Simulation summary

Ni5As [Cmmm] by DFT (r2SCAN) -> L* (CIELAB colour) 85, a* coordinate in CIELAB color space -1, b* value 3, chroma in the CIE L*a*b* colour space 4
Pd8In2Bi [P4/mmm] by DFT (r2SCAN) -> L* (CIELAB colour) 85, a* coordinate in CIELAB color space -1, b* value 5, chroma in the CIE L*a*b* colour space 5